Simulation summary

compound  case  theory  remark  out-of-plane IR intensity per cell [km/mol]
amorphous SiO2 with 4.1 OH/nm²  band of the antisymmetric N-C stretch of CH3 bonded to N (mixed with the rock of CH3 bonded to N; one mode per cell) at the reacting site before the step O-H* + (O)2Hf(C5H5)(NMe2)* → (O)3Hf(C5H5)* + HNMe2 (earlier: HfCp(NMe2)3 binds at O-H and loses NMe2 as HNMe2, then the grafted group loses NMe2 as HNMe2 to another O-H), 1.5 nm² cell  rev-vdW-DF2  not checked against measurements; one small patch, and a learned potential made the glass  1.6